Mo(110), with half a layer of O in threefold hollows (2×1), surface Mo atom (bonded to 2 O, H and 10 Mo, and to C of the adsorbate; 1.1 Å below the adsorbate-free surface's top heavy atom) beside intact adsorbed MgCp2, coverage 0.89 per nm²
functional: r2SCAN+rVV10
remark: partly dissociated, with a bond stretched by over 18%
shortest Mo–O bond length: 2.05 Å
d_max(Mo–O): 2.11 Å
d_Mo-H: 2.12 Å
minimum bond distance r_min(Mo–Mo): 2.56 Å
longest Mo–Mo bond: 3.19 Å
substrate–adsorbate bond distance d(Mo–C): 2.53 Å